Relaxed structures from a DFT study of these cases:
- bis(cyclopentadienyl)dimethylhafnium adsorbed on a full inhibitor layer of (dimethylamino)trimethylsilane (bound by SiMe3(NMe2) → SiC5H14N* + ½ H2; 1.9 per nm²) on bare Ru(0001)
- the reaction HfCp2Me2 → C12H15Hf* + H* (by C-H scission; HfCp2Me2 = bis(cyclopentadienyl)dimethylhafnium) at a full inhibitor layer of (dimethylamino)trimethylsilane (bound by SiMe3(NMe2) → SiC5H14N* + ½ H2; 1.9 per nm²) on bare Ru(0001)
- the reaction [C5H14NSi]* + HfCp2Me2 → Me* + [C5H14NSi]Hf(C5H5)2Me* (HfCp2Me2 = bis(cyclopentadienyl)dimethylhafnium) at a full inhibitor layer of (dimethylamino)trimethylsilane (bound by SiMe3(NMe2) → SiC5H14N* + ½ H2; 1.9 per nm²) on bare Ru(0001)
- bis(cyclopentadienyl)dimethylhafnium adsorbed on a full inhibitor layer of (dimethylamino)trimethylsilane (bound by SiMe3(NMe2) → SiC5H14N* + ½ H2; 1.9 per nm²), less one molecule per cell, on bare Ru(0001)
- the reaction HfCp2Me2 → C12H15Hf* + H* (by C-H scission; HfCp2Me2 = bis(cyclopentadienyl)dimethylhafnium) at a full inhibitor layer of (dimethylamino)trimethylsilane (bound by SiMe3(NMe2) → SiC5H14N* + ½ H2; 1.9 per nm²), less one molecule per cell, on bare Ru(0001)
- the reaction [C5H14NSi]* + HfCp2Me2 → Me* + [C5H14NSi]Hf(C5H5)2Me* (HfCp2Me2 = bis(cyclopentadienyl)dimethylhafnium) at a full inhibitor layer of (dimethylamino)trimethylsilane (bound by SiMe3(NMe2) → SiC5H14N* + ½ H2; 1.9 per nm²), less one molecule per cell, on bare Ru(0001)

They can include metastable forms and reference structures, such as a clean host or a free molecule. Learned potentials proposed many of the starting structures, and made any amorphous part.

A slab (C27H58HfN3Ru100Si3), relaxed in r2SCAN+rVV10 with the first 50 atoms held:
192
Lattice="13.485 0 0 -6.7425 11.6784 0 0 0 30" pbc="T T F"
Ru 0 1.557 6
Ru 2.697 1.557 6
Ru 5.394 1.557 6
Ru 8.091 1.557 6
Ru 10.788 1.557 6
Ru -1.349 3.893 6
Ru 1.348 3.893 6
Ru 4.045 3.893 6
Ru 6.742 3.893 6
Ru 9.439 3.893 6
Ru -2.697 6.229 6
Ru 0 6.229 6
Ru 2.697 6.229 6
Ru 5.394 6.229 6
Ru 8.091 6.229 6
Ru -4.046 8.564 6
Ru -1.349 8.564 6
Ru 1.348 8.564 6
Ru 4.045 8.564 6
Ru 6.742 8.564 6
Ru -5.394 10.9 6
Ru -2.697 10.9 6
Ru 0 10.9 6
Ru 2.697 10.9 6
Ru 5.394 10.9 6
Ru 1.348 0.779 8.126
Ru 4.045 0.779 8.126
Ru 6.742 0.779 8.126
Ru 9.439 0.779 8.126
Ru 12.136 0.779 8.126
Ru 0 3.114 8.126
Ru 2.697 3.114 8.126
Ru 5.394 3.114 8.126
Ru 8.091 3.114 8.126
Ru 10.788 3.114 8.126
Ru -1.349 5.45 8.126
Ru 1.348 5.45 8.126
Ru 4.045 5.45 8.126
Ru 6.742 5.45 8.126
Ru 9.439 5.45 8.126
Ru -2.697 7.786 8.126
Ru 0 7.786 8.126
Ru 2.697 7.786 8.126
Ru 5.394 7.786 8.126
Ru 8.091 7.786 8.126
Ru -4.046 10.121 8.126
Ru -1.349 10.121 8.126
Ru 1.348 10.121 8.126
Ru 4.045 10.121 8.126
Ru 6.742 10.121 8.126
Ru 0.003 1.568 10.249
Ru 2.695 1.564 10.249
Ru 4.052 3.901 10.248
Ru 0.003 6.22 10.248
Ru 8.079 6.226 10.248
Ru -1.342 8.561 10.248
Ru 4.036 8.566 10.246
Ru 6.737 8.56 10.249
Ru 0.011 10.891 10.249
Ru 5.399 1.564 10.255
Ru 8.09 1.562 10.251
Ru 10.784 1.553 10.252
Ru -1.335 3.89 10.256
Ru 1.345 3.889 10.259
Ru 6.74 3.905 10.258
Ru 9.443 3.891 10.251
Ru -2.694 6.222 10.254
Ru 2.697 6.228 10.258
Ru 5.4 6.225 10.261
Ru -4.057 8.555 10.251
Ru 1.347 8.571 10.261
Ru -5.396 10.914 10.252
Ru -2.684 10.894 10.252
Ru 2.688 10.891 10.257
Ru 5.386 10.901 10.255
Ru 1.346 0.748 12.331
Ru 4.062 0.801 12.281
Ru 6.736 0.819 12.28
Ru 9.46 0.796 12.293
Ru 12.106 0.752 12.277
Ru 2.734 3.131 12.308
Ru 5.399 3.097 12.292
Ru 8.1 3.086 12.292
Ru 10.763 3.122 12.291
Ru 9.479 5.435 12.277
Ru -1.367 5.456 12.289
Ru 1.375 5.467 12.292
Ru 4.018 5.46 12.293
Ru 0.002 7.749 12.309
Ru -2.685 7.76 12.28
Ru 2.706 7.756 12.29
Ru 5.364 7.803 12.307
Ru 8.122 7.799 12.33
Ru -4.044 10.121 12.276
Ru -1.374 10.139 12.328
Ru 4.062 10.131 12.29
Ru 6.715 10.124 12.281
Ru -0.003 3.104 12.393
Ru 6.76 5.449 12.401
Ru 1.342 10.132 12.397
C 1.315 0.327 14.431
C 8.515 8.012 14.422
C -1.736 10.378 14.422
H 3.039 3.522 14.524
H 0.186 7.281 14.489
H 4.869 7.871 14.504
H 11.286 3.078 14.647
H 9.119 0.389 14.691
N -0.081 3.014 14.677
H 7.937 3.6 14.721
N 6.906 5.452 14.7
H -3.988 7.613 14.725
H -5.003 9.064 14.75
N 1.284 10.247 14.679
H -6.266 11.354 14.724
H -1.87 11.43 14.719
H 7.355 0.587 14.803
H 11.97 1.443 14.812
H 8.991 5.031 14.79
H -2.632 9.832 14.758
H -4.503 11.508 14.767
H 5.592 3.819 14.924
H 0.961 4.852 14.881
H -0.808 4.982 14.878
H 4.798 5.402 14.934
H 2.372 8.438 14.912
H 3.354 9.913 14.888
C -1.389 2.49 15.112
C 8.037 4.614 15.139
C 1.457 11.644 15.125
C 0.038 4.38 15.23
C 2.413 9.479 15.245
Si 1.223 1.926 15.341
C 5.682 4.855 15.271
Si 7.172 7.141 15.332
Si -0.309 9.645 15.33
C 2.818 2.892 15.404
C -0.261 7.782 15.369
C 5.528 8.02 15.379
H 3.659 2.202 15.514
H -1.276 7.388 15.473
H 5.691 9.097 15.469
H 8.288 0.016 16.216
H 11.989 2.574 16.2
H 8.063 4.538 16.234
H 0.327 7.441 16.23
H 4.948 7.686 16.247
H 2.812 3.571 16.265
H 0.019 4.371 16.329
H 2.407 9.518 16.345
H 9.63 2.795 16.427
H 5.714 4.856 16.372
C 0.776 1.588 17.144
C 7.68 6.966 17.142
C -0.407 10.17 17.138
H -0.035 0.863 17.235
H 8.695 6.579 17.249
C 9.323 2.187 17.262
H -0.576 11.242 17.25
H 10.484 4.946 17.524
H 1.653 1.146 17.627
H 7.202 2.793 17.574
H 7.665 7.967 17.587
H -1.266 9.653 17.578
H 11.161 1.025 17.73
H 0.506 2.48 17.718
H 7.007 6.34 17.736
H 0.474 9.904 17.73
C 10.123 1.241 17.936
C 8.049 2.194 17.875
H -1.72 3.846 18.004
C -2.543 4.459 18.393
C 8.064 1.24 18.925
C 9.347 0.653 18.96
H -2.102 5.247 19.012
H 6.784 4.471 19.543
H 7.236 0.994 19.57
Hf 9.623 3.093 19.591
H 8.856 6.17 19.617
H 2.945 11.587 19.663
H 12.005 1.683 20.117
C 7.616 4.429 20.229
C 8.699 5.335 20.28
C 11.288 2.178 20.781
H -1.659 2.956 21.333
C 7.805 3.466 21.254
C 9.556 4.929 21.326
H 10.974 1.43 21.519
H 7.14 2.649 21.489
H -2.989 5.392 21.588
C 9.002 3.783 21.934
H 9.433 3.229 22.752

A slab (C27H58HfN3Ru100Si3), relaxed in r2SCAN+rVV10 with the first 50 atoms held:
192
Lattice="13.485 0 0 -6.7425 11.6784 0 0 0 30" pbc="T T F"
Ru 0 1.557 6
Ru 2.697 1.557 6
Ru 5.394 1.557 6
Ru 8.091 1.557 6
Ru 10.788 1.557 6
Ru -1.349 3.893 6
Ru 1.348 3.893 6
Ru 4.045 3.893 6
Ru 6.742 3.893 6
Ru 9.439 3.893 6
Ru -2.697 6.229 6
Ru 0 6.229 6
Ru 2.697 6.229 6
Ru 5.394 6.229 6
Ru 8.091 6.229 6
Ru -4.046 8.564 6
Ru -1.349 8.564 6
Ru 1.348 8.564 6
Ru 4.045 8.564 6
Ru 6.742 8.564 6
Ru -5.394 10.9 6
Ru -2.697 10.9 6
Ru 0 10.9 6
Ru 2.697 10.9 6
Ru 5.394 10.9 6
Ru 1.348 0.779 8.126
Ru 4.045 0.779 8.126
Ru 6.742 0.779 8.126
Ru 9.439 0.779 8.126
Ru 12.136 0.779 8.126
Ru 0 3.114 8.126
Ru 2.697 3.114 8.126
Ru 5.394 3.114 8.126
Ru 8.091 3.114 8.126
Ru 10.788 3.114 8.126
Ru -1.349 5.45 8.126
Ru 1.348 5.45 8.126
Ru 4.045 5.45 8.126
Ru 6.742 5.45 8.126
Ru 9.439 5.45 8.126
Ru -2.697 7.786 8.126
Ru 0 7.786 8.126
Ru 2.697 7.786 8.126
Ru 5.394 7.786 8.126
Ru 8.091 7.786 8.126
Ru -4.046 10.121 8.126
Ru -1.349 10.121 8.126
Ru 1.348 10.121 8.126
Ru 4.045 10.121 8.126
Ru 6.742 10.121 8.126
Ru 0 1.562 10.232
Ru 2.682 1.566 10.245
Ru -1.34 3.903 10.245
Ru 9.436 3.888 10.248
Ru 0.001 6.228 10.247
Ru 8.076 6.224 10.25
Ru -4.053 8.559 10.205
Ru 4.042 8.565 10.242
Ru 6.741 8.568 10.228
Ru -5.394 10.903 10.234
Ru -2.692 10.882 10.244
Ru 5.407 1.565 10.251
Ru 8.092 1.56 10.254
Ru 10.792 1.554 10.264
Ru 1.348 3.877 10.257
Ru 4.048 3.895 10.252
Ru 6.739 3.912 10.267
Ru -2.684 6.22 10.252
Ru 2.702 6.232 10.258
Ru 5.403 6.228 10.257
Ru -1.34 8.573 10.258
Ru 1.352 8.572 10.255
Ru 0.008 10.894 10.261
Ru 2.693 10.897 10.254
Ru 5.401 10.913 10.265
Ru 12.138 0.74 12.298
Ru 4.044 0.781 12.298
Ru 6.741 0.822 12.284
Ru 9.464 0.805 12.292
Ru 5.393 3.103 12.295
Ru 8.088 3.086 12.296
Ru 10.755 3.123 12.287
Ru 2.726 3.162 12.316
Ru -1.324 5.48 12.279
Ru 1.378 5.458 12.285
Ru 4.031 5.458 12.296
Ru 9.466 5.465 12.3
Ru -2.707 7.793 12.293
Ru 0.016 7.758 12.299
Ru 2.723 7.758 12.286
Ru 5.391 7.818 12.278
Ru 8.141 7.781 12.32
Ru 4.091 10.128 12.29
Ru 6.713 10.103 12.302
Ru -4.074 10.193 12.318
Ru -0.057 3.138 12.379
Ru 6.71 5.464 12.408
Ru -1.321 10.106 12.374
Ru 1.385 10.131 12.4
Ru 1.357 0.801 12.521
C -4.069 11.567 13.824
C 9.239 6.981 14.018
H 3.611 0.561 14.081
H 9.57 5.876 14.17
H -3.379 7.541 14.445
C -1.378 10.128 14.52
H 9.242 0.484 14.613
Si 0.995 1.792 14.649
N -0.256 3.147 14.572
H 11.143 3.485 14.641
H 0.542 7.197 14.567
H 11.62 1.768 14.73
N 1.566 10.255 14.688
H 7.472 0.529 14.817
H 1.042 4.803 14.811
H -0.69 5.177 14.848
N 6.757 5.56 14.75
H 6.107 8.731 14.831
H -2.264 9.567 14.846
H 3.675 10.096 14.759
H -4.236 11.147 14.82
H -1.55 11.171 14.812
H 2.982 3.373 14.904
H 6.598 3.461 14.91
H 8.261 4.062 14.884
H 4.954 6.67 14.941
H 2.813 8.548 14.883
C -1.591 2.778 15.047
H 4.763 4.913 14.965
C 1.639 11.668 15.102
C 0.069 4.447 15.16
C 2.79 9.597 15.185
C 7.254 4.265 15.263
C 5.396 5.741 15.302
Si 7.835 6.941 15.25
Si 0.078 9.523 15.437
C 2.462 2.627 15.519
C 0.266 7.676 15.518
C 6.865 8.498 15.585
H 7.569 9.336 15.579
H 12.924 0.074 15.69
H 3.201 1.871 15.794
H -0.693 7.252 15.83
C 0.302 0.661 16.01
H -1.633 2.84 16.141
H 8.53 0.074 16.184
H 0.069 4.395 16.259
H 1.019 7.382 16.256
H 2.859 9.669 16.282
H -5.67 11.639 16.338
H 2.127 3.122 16.436
H 7.267 4.258 16.361
H 5.413 5.742 16.403
H 9.554 2.907 16.631
H 6.395 8.458 16.573
H 0.024 1.261 16.885
H 9.242 5.627 16.89
C 8.587 6.502 16.923
C 0.006 10.092 17.232
H 9.191 7.353 17.253
H -0.25 11.149 17.325
C 9.378 2.197 17.426
H 11.298 1.07 17.53
H 7.825 6.334 17.689
H -0.782 9.517 17.73
H 0.933 9.921 17.786
C 10.294 1.225 17.894
H -2.217 4.619 17.923
H 7.293 2.658 18.054
C 8.19 2.071 18.177
H -1.17 3.276 18.368
C -1.899 3.993 18.765
C 9.674 0.503 18.935
C 8.377 1.035 19.126
H 7.431 4.733 19.405
H -1.368 4.648 19.464
H 3.378 11.382 19.505
H 7.648 0.689 19.842
Hf 9.938 2.868 19.792
H 9.744 6.033 19.77
C 8.144 4.549 20.194
C 9.355 5.247 20.398
H 12.014 1.139 20.563
C 11.282 1.702 21.153
C 8.022 3.573 21.217
H 7.2 2.886 21.343
C 9.984 4.702 21.538
H 10.765 0.977 21.792
H 11.836 2.373 21.818
H -2.538 4.992 21.929
C 9.158 3.678 22.05
H 9.374 3.061 22.908

A slab (C15H42N3Ru100Si3), relaxed in r2SCAN+rVV10 with the first 50 atoms held:
163
Lattice="13.485 0 0 -6.7425 11.6784 0 0 0 25" pbc="T T F"
Ru 0 1.557 6
Ru 2.697 1.557 6
Ru 5.394 1.557 6
Ru 8.091 1.557 6
Ru 10.788 1.557 6
Ru -1.349 3.893 6
Ru 1.348 3.893 6
Ru 4.045 3.893 6
Ru 6.742 3.893 6
Ru 9.439 3.893 6
Ru -2.697 6.229 6
Ru 0 6.229 6
Ru 2.697 6.229 6
Ru 5.394 6.229 6
Ru 8.091 6.229 6
Ru -4.046 8.564 6
Ru -1.349 8.564 6
Ru 1.348 8.564 6
Ru 4.045 8.564 6
Ru 6.742 8.564 6
Ru -5.394 10.9 6
Ru -2.697 10.9 6
Ru 0 10.9 6
Ru 2.697 10.9 6
Ru 5.394 10.9 6
Ru 1.348 0.779 8.126
Ru 4.045 0.779 8.126
Ru 6.742 0.779 8.126
Ru 9.439 0.779 8.126
Ru 12.136 0.779 8.126
Ru 0 3.114 8.126
Ru 2.697 3.114 8.126
Ru 5.394 3.114 8.126
Ru 8.091 3.114 8.126
Ru 10.788 3.114 8.126
Ru -1.349 5.45 8.126
Ru 1.348 5.45 8.126
Ru 4.045 5.45 8.126
Ru 6.742 5.45 8.126
Ru 9.439 5.45 8.126
Ru -2.697 7.786 8.126
Ru 0 7.786 8.126
Ru 2.697 7.786 8.126
Ru 5.394 7.786 8.126
Ru 8.091 7.786 8.126
Ru -4.046 10.121 8.126
Ru -1.349 10.121 8.126
Ru 1.348 10.121 8.126
Ru 4.045 10.121 8.126
Ru 6.742 10.121 8.126
Ru -0.001 1.562 10.234
Ru 2.681 1.567 10.245
Ru 5.404 1.564 10.249
Ru -1.34 3.902 10.245
Ru 9.437 3.888 10.247
Ru 0.001 6.23 10.247
Ru -4.054 8.558 10.208
Ru 4.043 8.563 10.241
Ru 6.741 8.567 10.228
Ru -5.394 10.903 10.233
Ru -2.693 10.88 10.244
Ru 8.091 1.56 10.252
Ru 10.792 1.555 10.262
Ru 1.346 3.877 10.259
Ru 4.047 3.894 10.252
Ru 6.739 3.911 10.267
Ru -2.683 6.222 10.25
Ru 2.701 6.232 10.257
Ru 5.404 6.228 10.258
Ru 8.075 6.224 10.25
Ru -1.341 8.574 10.259
Ru 1.352 8.572 10.257
Ru 0.007 10.893 10.263
Ru 2.692 10.896 10.252
Ru 5.402 10.913 10.263
Ru 12.137 0.738 12.294
Ru 4.039 0.781 12.297
Ru 6.742 0.822 12.281
Ru 9.463 0.804 12.287
Ru 5.391 3.101 12.294
Ru 8.088 3.087 12.294
Ru 10.755 3.122 12.286
Ru 2.722 3.162 12.317
Ru -1.324 5.481 12.279
Ru 1.375 5.46 12.285
Ru 4.029 5.458 12.297
Ru 9.467 5.467 12.296
Ru -2.709 7.794 12.294
Ru 0.015 7.76 12.301
Ru 2.724 7.756 12.285
Ru 5.393 7.817 12.279
Ru 8.141 7.779 12.321
Ru 4.094 10.125 12.286
Ru 6.714 10.103 12.3
Ru -4.07 10.192 12.319
Ru -0.06 3.137 12.387
Ru 6.712 5.459 12.41
Ru -1.315 10.114 12.377
Ru 1.39 10.135 12.403
Ru 1.358 0.8 12.517
C -4.071 11.565 13.824
C 9.239 6.974 14.018
H 3.611 0.561 14.078
H 9.585 5.872 14.161
H -3.383 7.541 14.444
C -1.333 10.198 14.528
H 9.35 0.454 14.579
N -0.295 3.127 14.588
H 11.095 3.429 14.613
H 0.492 7.227 14.559
H 11.608 1.723 14.712
Si 0.966 1.778 14.651
N 6.772 5.521 14.745
H 3.72 10.024 14.744
N 1.617 10.26 14.7
H -4.242 11.157 14.825
H -1.468 11.253 14.797
H 7.596 0.56 14.872
H 2.941 3.365 14.92
H 6.626 3.42 14.869
H 8.286 4.03 14.887
H 0.993 4.783 14.863
H -0.738 5.158 14.868
H 4.964 6.62 14.945
H 2.802 8.508 14.858
H 6.093 8.665 14.854
H -2.236 9.675 14.872
C 11.852 2.737 15.035
H 4.781 4.862 14.966
C 1.756 11.67 15.112
C 7.271 4.22 15.249
C 0.014 4.424 15.189
C 2.821 9.554 15.173
C 5.412 5.692 15.302
Si 7.844 6.9 15.26
Si 0.11 9.565 15.444
C 2.425 2.612 15.53
C 0.253 7.711 15.52
C 6.86 8.446 15.602
H 7.552 9.294 15.587
H 6.209 11.652 15.611
H 3.168 1.86 15.804
H -0.71 7.312 15.852
C 0.271 0.613 15.979
H 11.773 2.791 16.13
H 8.706 0.071 16.189
H 1.016 7.391 16.235
H 7.263 4.191 16.346
H -0.004 4.365 16.288
H 2.906 9.606 16.27
H -5.675 11.639 16.344
H 2.087 3.101 16.45
H 5.433 5.69 16.403
H 6.4 8.402 16.595
H -0.096 1.182 16.839
H 9.322 5.614 16.843
C 8.612 6.441 16.917
C 0.072 10.134 17.241
H 9.16 7.313 17.288
H -0.142 11.2 17.34
H 7.866 6.185 17.674
H -0.732 9.595 17.75
H 0.996 9.919 17.786

A slab (C27H58HfN3Ru100Si3), relaxed in r2SCAN+rVV10 with the first 50 atoms held:
192
Lattice="13.485 0 0 -6.7425 11.6784 0 0 0 30" pbc="T T F"
Ru 0 1.557 6
Ru 2.697 1.557 6
Ru 5.394 1.557 6
Ru 8.091 1.557 6
Ru 10.788 1.557 6
Ru -1.349 3.893 6
Ru 1.348 3.893 6
Ru 4.045 3.893 6
Ru 6.742 3.893 6
Ru 9.439 3.893 6
Ru -2.697 6.229 6
Ru 0 6.229 6
Ru 2.697 6.229 6
Ru 5.394 6.229 6
Ru 8.091 6.229 6
Ru -4.046 8.564 6
Ru -1.349 8.564 6
Ru 1.348 8.564 6
Ru 4.045 8.564 6
Ru 6.742 8.564 6
Ru -5.394 10.9 6
Ru -2.697 10.9 6
Ru 0 10.9 6
Ru 2.697 10.9 6
Ru 5.394 10.9 6
Ru 1.348 0.779 8.126
Ru 4.045 0.779 8.126
Ru 6.742 0.779 8.126
Ru 9.439 0.779 8.126
Ru 12.136 0.779 8.126
Ru 0 3.114 8.126
Ru 2.697 3.114 8.126
Ru 5.394 3.114 8.126
Ru 8.091 3.114 8.126
Ru 10.788 3.114 8.126
Ru -1.349 5.45 8.126
Ru 1.348 5.45 8.126
Ru 4.045 5.45 8.126
Ru 6.742 5.45 8.126
Ru 9.439 5.45 8.126
Ru -2.697 7.786 8.126
Ru 0 7.786 8.126
Ru 2.697 7.786 8.126
Ru 5.394 7.786 8.126
Ru 8.091 7.786 8.126
Ru -4.046 10.121 8.126
Ru -1.349 10.121 8.126
Ru 1.348 10.121 8.126
Ru 4.045 10.121 8.126
Ru 6.742 10.121 8.126
Ru 0.007 1.557 10.237
Ru 10.776 1.56 10.232
Ru 1.351 3.903 10.215
Ru 4.049 3.894 10.233
Ru 9.442 3.892 10.246
Ru 2.696 6.227 10.246
Ru 1.345 8.571 10.247
Ru 6.739 8.554 10.239
Ru -5.396 10.894 10.241
Ru -2.683 10.893 10.228
Ru 5.389 10.89 10.236
Ru 2.705 1.558 10.256
Ru 5.394 1.554 10.261
Ru 8.094 1.552 10.266
Ru -1.353 3.895 10.267
Ru 6.738 3.899 10.263
Ru -2.694 6.222 10.26
Ru -0.003 6.226 10.257
Ru 5.405 6.224 10.256
Ru 8.081 6.223 10.259
Ru -4.048 8.552 10.263
Ru -1.348 8.563 10.259
Ru 4.045 8.565 10.266
Ru 0 10.894 10.251
Ru 2.695 10.903 10.261
Ru 1.335 0.761 12.269
Ru 4.053 0.769 12.327
Ru 6.738 0.799 12.295
Ru 12.158 0.772 12.278
Ru 0.031 3.103 12.293
Ru 2.709 3.129 12.321
Ru 5.381 3.089 12.283
Ru 8.079 3.105 12.285
Ru 10.767 3.135 12.282
Ru 1.363 5.435 12.328
Ru 9.461 5.435 12.28
Ru 4.048 5.468 12.276
Ru -2.686 7.766 12.286
Ru 0.006 7.813 12.292
Ru 2.691 7.751 12.284
Ru 5.368 7.764 12.293
Ru -4.038 10.126 12.301
Ru 1.305 10.096 12.294
Ru 6.765 10.129 12.275
Ru 9.397 0.786 12.45
Ru 6.74 5.422 12.397
Ru -1.354 5.455 12.409
Ru 8.081 7.79 12.352
Ru -1.361 10.129 12.414
Ru 4.037 10.085 12.395
C 1.303 4.03 13.979
C -2.638 10.859 14.016
H 3.855 0.319 14.132
H 0.506 3.206 14.156
H -3.682 10.382 14.175
C 11.707 0.577 14.414
C 10.33 1.118 14.436
H 2.237 3.55 14.378
C 4.851 10.78 14.391
C 8.107 7.949 14.493
C 3.441 10.417 14.507
C 2.66 11.674 14.535
H 7.839 3.447 14.602
H 12.597 1.115 14.716
H 5.448 3.593 14.747
N 6.739 5.258 14.711
H 4.681 7.77 14.711
H 5.675 10.131 14.665
H 10.097 2.105 14.809
H 4.625 5.159 14.825
N -1.131 5.373 14.79
H 1.125 7.699 14.765
H -4.351 7.757 14.819
H 7.909 8.998 14.762
H 10.63 4.184 14.913
H 8.806 4.913 14.893
H -1.384 7.467 14.857
H 3.077 9.491 14.925
H 8.421 0.067 14.984
H -1.349 3.283 15.074
C 7.866 4.414 15.137
C 5.503 4.604 15.17
Si 0.631 5.265 15.211
H -2.843 6.526 15.158
C -1.851 4.213 15.342
H 2.509 6.79 15.338
H 6.489 1.72 15.436
C -1.768 6.574 15.353
Si 6.939 6.908 15.447
H 0.371 10.11 15.356
H 3.787 2.17 15.494
C 1.432 6.927 15.477
C 5.234 7.632 15.653
Si -2.003 10.732 15.815
H -0.539 8.779 16.038
H 5.314 8.603 16.146
C -0.394 9.854 16.09
H 7.831 4.202 16.215
H 5.478 4.518 16.268
H 4.624 6.999 16.302
H 0.489 1.171 16.365
C 6.234 1.304 16.425
C 3.833 1.585 16.428
H -1.926 4.28 16.436
H -1.615 6.648 16.441
H -3.544 8.878 16.441
N 4.941 0.652 16.457
H 2.885 1.05 16.526
H 1.263 7.285 16.498
H 7.048 10.182 16.49
Hf 11.017 0.027 16.65
H 7.017 0.6 16.707
C -3.306 9.867 16.838
H 8.843 1.8 16.891
H 0.454 3.416 16.926
C 0.768 4.46 16.913
H -4.24 10.43 16.888
H 2.002 10.118 16.992
C -0.07 0.614 17.104
H -0.037 10.083 17.098
H 6.259 2.125 17.153
H 1.82 4.487 17.213
H 8.607 6.296 17.232
C 7.578 6.663 17.204
C 6.578 10.878 17.169
H 3.905 2.289 17.267
H 10.287 2.712 17.312
C 9.8 1.737 17.417
H 3.357 9.085 17.408
C 2.974 10.106 17.49
H 0.204 4.999 17.681
H 7.576 7.638 17.702
H 6.961 5.987 17.805
H -2.938 9.748 17.861
C 12.676 1.148 18.182
C 5.794 10.545 18.296
H -0.948 2.195 18.403
H 9.585 1.611 18.485
H 5.527 9.549 18.612
H 2.807 10.305 18.555
C 12.129 0.069 18.912
H 11.485 0.152 19.774
